First-principles data

r²SCAN run on BeO2Zn (P-4m2) finished: E_f = -2.2 eV/atom
r²SCAN run on PbNb2O6 (R3m) finished: E_f = -2.5 eV/atom
r²SCAN run on Al2Pd2Sr (I4/mmm) finished: E_f = -0.7 eV/atom
PBEsol run on Ca4IrLa (I4/m) finished: E_f = -0.2 eV/atom
r²SCAN run on Li3Sb3SeSnTe6 (R3) finished: E_f = -0.5 eV/atom
r²SCAN run on TaC (tantalum monocarbide) (P63/mmc) finished: E_f = -0.7 eV/atom [expt.: TaC (Fm-3m): formation enthalpy -142 kJ/mol (298 K)]
r²SCANh run on CuSe2Ta (P63mc) finished: E_f = -0.7 eV/atom
HSE06 run on LaN2Sc (R-3m) finished: E_f = -1.5 eV/atom
r²SCAN run on AlGeY (Cmcm) finished: E_f = -0.7 eV/atom
r²SCAN run on WRe2O6 (P42/mnm) finished: E_f = -1.7 eV/atom
HSE06 run on ordered Sr0.75Ca0.25HfO3 (Pm) finished: E_f = -3.5 eV/atom
r²SCAN run on cubic K2O3Sn2 finished: E_f = -1.6 eV/atom
r²SCAN+rVV10 run on AsCuKNaSe4 (I-4) finished: E_f = -0.7 eV/atom
r²SCAN run on P4Si (R-3m) finished: E_f = 0.1 eV/atom
r²SCAN run on CaMgSi2As4 (I-4) finished: E_f = -0.5 eV/atom
r²SCAN run on full-Heusler Mn2SiTi finished: E_f = -0.4 eV/atom
r²SCAN run on Fe3Ni2Pt6Sn2 (I-43m) finished: E_f = -0.2 eV/atom
r²SCAN+rVV10 run on Li2Zn2InGa5As8 (Pmm2) finished: E_f = -0.5 eV/atom
r²SCANh run on AlFeNaO6Pr (P21/m) finished: E_f = -2.5 eV/atom
r²SCAN run on Al2NP (I-42d) finished: E_f = -1.0 eV/atom
PBEsol run on Rh5Si2Sn (I4/mcm) finished: E_f = -0.6 eV/atom
r²SCAN run on B10S2Zr7 (P-3m1) finished: E_f = -1.2 eV/atom
r²SCAN+rVV10 run on Al2NiZr (Cmcm) finished: E_f = -0.7 eV/atom
r²SCAN run on orthorhombic palladium monogermanide finished: E_f = -0.4 eV/atom